First-principles data

With r2SCAN+rVV10, we obtain for a 6-atom In cluster on bare InP(110) (lowest flat-lying form) (remark: the flat form isn't level) a shortest intracluster In–In distance of 2.80 Å, a shortest bond length to surface P of 2.56 Å, a Bader net charge on the supported cluster (positive = electron-deficient) of 1.57 e, a Σm_Hirshfeld over the cluster atoms (spin only) of 0.0 μ_B and an adhesion energy relative to the free cluster frozen in its supported geometry (positive = bound) of 7.78 eV.